{"formula": "(0001) surface of wurtzite CoO bearing 5.7 bridging OH groups per square nanometre, representing cobalt native oxide", "case": "reaction [C4H9O3P]H* + MoCl5 → [C4H9O3P]MoCl4* + HCl at a full inhibitor layer of butylphosphonic acid (bound by BuPO3H2 → PC4H10O3* + H*; 2.8 per nm²), 1.40 nm² supercell", "xc": "r2SCAN+rVV10", "remark": "not checked against measurements; an unconfirmed saddle; its electronic state is in doubt", "ΔE‡ relative to the separated reactants [eV]": -1.22, "ΔE‡ (from the adsorbed state) [eV]": 0.72}
{"formula": "amorphous HfO2 with 6.7 OH per nm²", "case": "reaction Hf(NMe2)4 → HfC8H24N4(H)* (in which the surface's O-H bond parts, with what it took from the surface in brackets; Hf(NMe2)4 = tetrakis(dimethylamido)hafnium) at a full inhibitor layer of butanoic acid (bound by nPrCOOH + OH* → C4H7O2* + H2O; 5.0 per nm²), less one molecule per cell,, 1.19 nm² cell", "xc": "optB88-vdW//r2SCAN+rVV10", "remark": "not checked against measurements; one patch of a glass that a learned potential made", "ΔE‡ relative to the separated reactants [eV]": -0.09, "ΔE‡ (from the adsorbed state) [eV]": 1.05}
{"formula": "a-Si3N4 with 4.3 NH2/nm² and 4.3 NH/nm²", "case": "reaction N-H* + Hf(NMe2)4 → N-Hf(NMe2)3* + HNMe2 (Hf(NMe2)4 = tetrakis(dimethylamido)hafnium) at a full inhibitor layer of phenol (bound by phenol → C6H5O* + H*; 1.7 per nm²), 1.16 nm² supercell", "xc": "ωB97M-V//r2SCAN+rVV10", "remark": "not checked against measurements; its edge-sharing tetrahedra may be unusually reactive; one patch of a glass that a learned potential made; the slab has a lower form", "ΔE‡ relative to the separated reactants [eV]": -0.26, "ΔE‡ (from the adsorbed state) [eV]": 0.98, "shift of the transition-state energy by the inhibitor, inhibited less uninhibited surface, each at its best site [eV]": 0.73, "reaction energy from the separated reactants to the adsorbed products [eV]": -0.98, "reaction energy from the separated reactants to the separated products [eV]": -1.17}
{"formula": "W(110) (clean surface)", "case": "reaction HfCp(NMe2)3 → C11H22HfN3* + H* (by C-H scission; HfCp(NMe2)3 = (cyclopentadienyl)tris(dimethylamido)hafnium) at a full inhibitor layer of 1-octanethiol (bound by OctSH → C8H17S* + ½ H2; 6.1 per nm²), less one molecule per cell,, 1.48 nm² supercell", "xc": "r2SCAN+rVV10", "remark": "not checked against measurements; from a constrained structure, not a true saddle", "ΔE‡ relative to the separated reactants [eV]": 4.21, "ΔE‡ (from the adsorbed state) [eV]": 4.81, "shift of the transition-state energy by the inhibitor, inhibited less uninhibited surface, each at its best site [eV]": 7.42}
{"formula": "amorphous SiO2 with 4.1 OH per nm²", "case": "reaction O-H* + Ru(EtCp)2 → O-Ru(EtCp)* + EtCpH (Ru(EtCp)2 = bis(ethylcyclopentadienyl)ruthenium) at a full inhibitor layer of octylphosphonic acid (bound by OctPO3H2 + OH* → PC8H18O3* + H2O; 4.1 per nm²), less one molecule per cell,, 1.45 nm² cell", "xc": "rev-vdW-DF2//r2SCAN+rVV10", "remark": "not checked against measurements; from a constrained structure, not a true saddle; one patch of a glass that a learned potential made; the reference layer relaxed to a lower form; the slab has a lower form", "ΔE‡ relative to the separated reactants [eV]": 2.84, "ΔE‡ (from the adsorbed state) [eV]": 3.53}
{"formula": "clean (100)-oriented TiN surface", "case": "reaction MoCl5 → MoCl4* + Cl* at a full inhibitor layer of acetone (bound by acetone → C3H5O* + ½ H2; 3.4 per nm²), less one molecule per cell,, 1.78 nm² supercell", "xc": "rev-vdW-DF2//r2SCAN+rVV10", "remark": "not checked against measurements; from a constrained structure, not a true saddle", "ΔE‡ relative to the separated reactants [eV]": -2.59, "ΔE‡ (from the adsorbed state) [eV]": 0.86, "shift of the transition-state energy by the inhibitor, inhibited less uninhibited surface, each at its best site [eV]": 2.24}
{"formula": "native-oxide model for ruthenium consisting of a disordered RuO2 layer on Ru(0001) with 3.8 OH per square nanometre", "case": "reaction [C5H5N]* + Ru(tmm)(CO)3 → [C5H5N]Ru(tmm)(CO)2* + CO (Ru(tmm)(CO)3 = tricarbonyl(trimethylenemethane)ruthenium) at a full inhibitor layer of pyridine (bound by pyridine → pyridine*; 1.9 per nm²), less one molecule per cell,, 1.57 nm² supercell", "xc": "rev-vdW-DF2//r2SCAN+rVV10", "remark": "not checked against measurements; from a constrained structure, not a true saddle; its electronic state is in doubt; one patch of a glass that a learned potential made; other bonds change too", "ΔE‡ relative to the separated reactants [eV]": 1.86}
{"formula": "bare TiSi2(001) in the C54 phase", "case": "reaction Hf(NMe2)4 → Hf(NMe2)3* + NMe2* (Hf(NMe2)4 = tetrakis(dimethylamido)hafnium) at a full inhibitor layer of ethanol (bound by EtOH → C2H5O* + H*; 5.1 per nm²), 1.57 nm² supercell", "xc": "optB88-vdW//r2SCAN+rVV10", "remark": "not checked against measurements; from a constrained structure, not a true saddle; the inhibitors move aside, over an unknown barrier; the slab has a lower form", "ΔE‡ relative to the separated reactants [eV]": 1.94, "ΔE‡ (from the adsorbed state) [eV]": 2.72, "shift of the transition-state energy by the inhibitor, inhibited less uninhibited surface, each at its best site [eV]": 4.65}
{"formula": "amorphous InGaZnO4 surface bearing 6.9 OH groups per nm²", "case": "reaction [C6H6N]* + Ru(tmm)(CO)3 → [C6H6N]Ru(tmm)(CO)2* + CO (Ru(tmm)(CO)3 = tricarbonyl(trimethylenemethane)ruthenium) at a full inhibitor layer of aniline (bound by aniline + OH* → C6H6N* + H2O; 4.3 per nm²), less one molecule per cell,, 1.16 nm² supercell", "xc": "optB88-vdW//r2SCAN+rVV10", "remark": "not checked against measurements; a higher saddle may lie on the way; a spectator ligand has slipped on or left its metal; one patch of a glass that a learned potential made; the slab has a lower form", "ΔE‡ relative to the separated reactants [eV]": 2.28, "ΔE‡ (from the adsorbed state) [eV]": 3.18}
{"formula": "Cu(111) (clean surface)", "case": "reaction Ru(EtCp)2 → Ru(EtCp)* + EtCp* (Ru(EtCp)2 = bis(ethylcyclopentadienyl)ruthenium) at a full inhibitor layer of p-toluidine (bound by toluidine → C7H8N* + ½ H2; 4.0 per nm²), 1.48 nm² supercell", "xc": "r2SCAN+rVV10", "remark": "not checked against measurements; a surface atom is drawn up, over an unknown barrier; from a constrained structure, not a true saddle; the inhibitors move aside, over an unknown barrier", "ΔE‡ relative to the separated reactants [eV]": 3.76, "ΔE‡ (from the adsorbed state) [eV]": 4.39}
{"formula": "bare cubic TaN(100), distorted", "case": "reaction HfCp(NMe2)3 → C11H22HfN3* + H* (by C-H scission, on the surface's metal atoms; HfCp(NMe2)3 = (cyclopentadienyl)tris(dimethylamido)hafnium), 1.54 nm² cell", "xc": "r2SCAN+rVV10", "remark": "this method missed its lab check on barriers; a structure isn't fully relaxed; the ideal slab's distortion is peculiar to this cell", "ΔE‡ relative to the separated reactants [eV]": -2.69}
{"formula": "amorphous Al2O3 surface bearing 7.2 OH groups per nm²", "case": "reaction Mo(CO)6 → Mo(CO)5* + CO at a full inhibitor layer of trimethoxy(phenyl)silane (bound by SiPh(OMe)3 + H* → SiC8H11O2* + CH4O; 1.8 per nm²), less one molecule per cell,, 1.11 nm² supercell", "xc": "r2SCAN+rVV10", "remark": "not checked against measurements; one patch of a glass that a learned potential made; the slab has a lower form", "ΔE‡ relative to the separated reactants [eV]": 0.36, "ΔE‡ (from the adsorbed state) [eV]": 1.15, "reaction energy from the separated reactants to the adsorbed products [eV]": -0.18, "reaction energy from the separated reactants to the separated products [eV]": -0.11}
{"formula": "Mo(110), with half a layer of O in threefold hollows (2×1)", "case": "reaction [C6H5N]H* + Hf(NMe2)4 → [C6H5N]Hf(NMe2)3* + HNMe2 (Hf(NMe2)4 = tetrakis(dimethylamido)hafnium) at a full inhibitor layer of aniline (bound by aniline → C6H6N* + ½ H2; 3.9 per nm²), less one molecule per cell,, 1.82 nm² cell", "xc": "rev-vdW-DF2//r2SCAN+rVV10", "remark": "not checked against measurements; from a constrained structure, not a true saddle", "ΔE‡ relative to the separated reactants [eV]": 0.97, "ΔE‡ (from the adsorbed state) [eV]": 1.69}
{"formula": "bare CoSi2(111), ending in a Si-Co-Si trilayer", "case": "reaction Ru(tmm)(CO)3 → Ru(tmm)(CO)2* + CO* (Ru(tmm)(CO)3 = tricarbonyl(trimethylenemethane)ruthenium) at a full inhibitor layer of (dimethylamino)trimethylsilane (bound by SiMe3(NMe2) → SiC5H14N* + H*; 2.7 per nm²), 1.10 nm² cell", "xc": "r2SCAN+rVV10", "remark": "not checked against measurements; a higher saddle may lie on the way; a spectator ligand has slipped on or left its metal; from a constrained structure, not a true saddle; the top may be a constrained point on the way into the layer", "ΔE‡ relative to the separated reactants [eV]": 1.36, "ΔE‡ (from the adsorbed state) [eV]": 1.85, "shift of the transition-state energy by the inhibitor, inhibited less uninhibited surface, each at its best site [eV]": 3.35}
{"formula": "Ru(10-10) (clean surface)", "case": "reaction MoOCl4 → MoOCl3* + Cl*, 0.92 nm² supercell", "xc": "r2SCAN+rVV10", "remark": "this method missed its lab check on barriers; other bonds change too; r2SCAN+rVV10's magnetism here may be an artefact", "ΔE‡ relative to the separated reactants [eV]": -6.15}
{"formula": "dimerized Si(100)-(2×1) slab bearing one NH2 per dimer along one side of the row and one H per dimer along the other", "case": "reaction N-H* + MoO2Cl2 → N-MoOCl2(OH)* at a full inhibitor layer of butanethiol (bound by BuSH + NH2* → C4H9S* + NH3; 3.4 per nm²), less one molecule per cell,, 1.18 nm² supercell", "xc": "r2SCAN+rVV10", "remark": "not checked against measurements", "ΔE‡ relative to the separated reactants [eV]": 0.56, "ΔE‡ (from the adsorbed state) [eV]": 1.74, "shift of the transition-state energy by the inhibitor, inhibited less uninhibited surface, each at its best site [eV]": 1.28, "reaction energy from the separated reactants to the adsorbed products [eV]": -0.56}
{"formula": "Co(0001) (clean surface)", "case": "reaction [C4H7O]* + Hf(NMe2)4 → NMe2* + [C4H7O]Hf(NMe2)3* (Hf(NMe2)4 = tetrakis(dimethylamido)hafnium) at a full inhibitor layer of butanal (bound by butanal → C4H7O* + ½ H2; 6.1 per nm²), 1.47 nm² supercell", "xc": "r2SCAN+rVV10", "remark": "not checked against measurements; from a constrained structure, not a true saddle", "ΔE‡ relative to the separated reactants [eV]": 6.20, "ΔE‡ (from the adsorbed state) [eV]": 6.78}
{"formula": "Si0.5Ge0.5(100) with OH on each dimer's Si and H on its Ge, on alternate sides of the row", "case": "reaction O-H* + MoO2Cl2 → O-MoOCl2(OH)*, 1.22 nm² supercell", "xc": "HSE06-D3(BJ)//r2SCAN+rVV10", "remark": "r2SCAN+rVV10 missed its lab check on barriers; its electronic state is in doubt; one random arrangement of the alloy", "ΔE‡ relative to the separated reactants [eV]": 0.16}
{"formula": "amorphous MoO3 with 4.1 × 10¹⁴ OH/cm² (model of Mo native oxide)", "case": "reaction [C4H9S]* + Ru(tmm)(CO)3 → [C4H9S]Ru(tmm)(CO)2* + CO (Ru(tmm)(CO)3 = tricarbonyl(trimethylenemethane)ruthenium) at a full inhibitor layer of butanethiol (bound by BuSH + OH* → C4H9S* + H2O; 4.1 per nm²), 1.46 nm² supercell", "xc": "r2SCAN+rVV10", "remark": "not checked against measurements; from a constrained structure, not a true saddle; one patch of a glass that a learned potential made", "ΔE‡ relative to the separated reactants [eV]": 1.67, "ΔE‡ (from the adsorbed state) [eV]": 2.42}